DFT results

reaction Ru(PhEt)(chd)* + O* → Ru(PhEt)* + cyclo[CH(O)CH2CH2CHCHCH]* on Ru(0001) precovered with 7.5 O per nm², 1.59 nm² cell, PhEt: ethylbenzene, chd: 1,3-cyclohexadiene by r2SCAN+rVV10//rev-vdW-DF2 (remark: the same calculation in rev-vdW-DF2 missed its lab check on clean surfaces' barriers; only an estimate, as no saddle converged) => activation energy relative to the separately adsorbed reactants 2.39 eV